At the LDA level, SrZnC2O6 [R-3] shows a conduction-band effective mass of 0.91 m0.
At the r2SCAN level, Bi₂O₉Si₃ [P6₃/m] (-2.4% [11̄00] uniaxial strain) shows a conduction-band effective mass of 0.82 m0.
At the r2SCAN level, CdKLiO₂ [C2/m] shows a conduction-band effective mass of 0.40 m0.
According to PBEsol, Al₂AsBN₂ [P3m1] has a conduction-band effective mass of 0.27 m0.
According to r2SCAN+rVV10, GeO₄Sn₂Zn [Pm] has a conduction-band effective mass of 0.35 m0.
According to PBEsol, MgHg2Zn3S6 [Cm] has a conduction-band effective mass of 0.14 m0.
According to SG4, AgAlInLiS₄ [I4̄] has a conduction-band effective mass of 0.26 m0.
According to HSE06+D3, C₆H₇FO₃ [P1] (at 4 GPa) has a conduction-band effective mass of 1.86 m0.
According to r2SCAN, In₃S₆Sc [R3̄] (under biaxial strain of +0.5% in the (101̄0) plane) has a conduction-band effective mass of 0.19 m0.
According to PBEsol, BaGa₄O₇ [Pmn2₁] (under biaxial strain of -1% in the (001) plane) has a conduction-band effective mass of 0.33 m0.
According to LMBJ, HgSSe₃Zn₃ [Pm] has a conduction-band effective mass of 0.19 m0.
According to TASK, InS [Pnnm] (+3% [100] uniaxial strain) has a conduction-band effective mass of 0.73 m0. When unstrained InS (orthorhombic, Pnnm) is measured, the electron mass is 0.4 m_e.
At the LDA level, AsCdK₄P [R3m] shows a conduction-band effective mass of 0.25 m0.
According to HSE06, K4Ag3AuZr2S8 [C2] (-0.8% uniaxial strain along [001]) has a conduction-band effective mass of 0.39 m0.
According to HSE06, GaInLi₂SSe₃ [P1] has a conduction-band effective mass of 0.27 m0.
At the GFN1-xTB (tight binding) level, Mo₃SSe₅ [Cm] (remark: doubtful) shows a conduction-band effective mass of 0.85 m0.
At the PBEsol level, Cs₄NbO₁₂Ta₃ [Im3̄m] shows a conduction-band effective mass of 0.39 m0.
At the PBEsol level, CaF₆LiLu [P3] shows a conduction-band effective mass of 0.55 m0.
At the PBEsol level, BrI₆Na [R3̄m] shows a conduction-band effective mass of 0.19 m0.
At the HSE06 level, Pb₃SSeTe [C2/m] (under biaxial strain of +1.2% in the (100) plane) shows a conduction-band effective mass of 0.15 m0.
According to rSCAN, In4PAs3 [Amm2] (remark: doubtful: the gap is so narrow that the bands may be inverted) has a conduction-band effective mass of 0.02 m0.
According to optB88-vdW, InGaMgO4 [R3m] (+1.6% biaxial strain in the (0001) plane) has a conduction-band effective mass of 0.22 m0.
At the mBEEF level, Sr2CdH6 [P-3m1] (on the lattice of Sr2MgH6) shows a conduction-band effective mass of 0.37 m0.
According to LDA, C₂₂H₁₈O₂ [P1̄] (at 3 GPa) (remark: doubtful) has a conduction-band effective mass of 4.36 m0.